According to r2SCAN-D4/SMD//B3LYP-D4, hydrolysis of the Si–N bond in the silicon nitride cluster model Si(NH2)3-NH2 by water in aqueous solution (associative mechanism, in pure water, 2 extra water molecules treated explicitly) (remark: this method missed its lab check; ωB97M-V's Si-N barriers are far below those from measured etch rates) has an overall free-energy barrier ΔG‡ (25 °C, largest climb from the reactants or any earlier minimum) of 67.9 kJ/mol and a log10 of the per-bond transition state theory rate in s⁻¹ at 25 °C in pure H2O of 0.9.

At the r2SCAN-D4/SMD//B3LYP-D4 level, B-O bond breaking by aqueous HF etchant in a B(OH)2-OSi(OH)3 cluster model of BSG (borosilicate glass) (4 additional explicit H₂O, etchant at 1 mol L⁻¹, alternative pathway (associative) rather than the lowest found) (remark: this method missed its lab check) shows an overall free-energy barrier ΔG‡ (25 °C, largest climb from the reactants or any earlier minimum) of 38.7 kJ/mol.

At the r2SCAN-D4/SMD//B3LYP-D4 level, H2F3⁻-mediated Si–N bond breaking in the Si(NH2)(OH)2-NH2 cluster model of silicon nitride in water (microsolvated by 3 extra waters, 1 mol/L etchant, associative route) (remark: this method missed its lab check; ωB97M-V's Si-N barriers are far below those from measured etch rates) shows an overall free-energy barrier ΔG‡ (25 °C, largest climb from the reactants or any earlier minimum) of 33.3 kJ/mol and a log₁₀(k_TST/s⁻¹) per bond (25 °C, [etchant] = 1 M) of 7.0.

At the PBE0-D3(BJ)/SMD//B3LYP-D4 level, the aqueous cleavage of the Ga-O bond of Ga(OH)2(H2O)-OZn(OH)(H2O)2 (a cluster model of an oxide of In, Ga, Zn or Sn, such as IGZO or ITO) by OH⁻ (hydrolysis in 1 M etchant with 3 extra explicit solvent waters) (remark: this method missed its lab check; the metal has fewer neighbors than in many solids, so may react far more easily than its film; the metal may hold too few waters; ωB97M-V's barriers on metals are below measured ones; forms with a further bridge, which can be much lower, were left out) shows an overall free-energy barrier ΔG‡ (25 °C, largest climb from the reactants or any earlier minimum) of 30.4 kJ/mol and a log₁₀(k_TST/s⁻¹) per bond (25 °C, [etchant] = 1 M) of 7.5.